First-principles data

a-InGaZnO₄ (cooling rate 3 K/ps), O atom (bonded to 1 In, 2 Ga and 1 Zn; 3.82 Å from the defect) at interstitial H (charge +1; as a hydroxyl; nearest metals Zn at 2.4 Å, Zn at 2.5 Å, In at 2.6 Å, In at 2.8 Å and Ga at 3.3 Å) | r2SCAN meta-GGA (remark: such values missed their lab check; a learned potential made the glass) | quadrupole coupling C_Q of ¹⁷O -2.85 MHz | field-gradient asymmetry η 0.36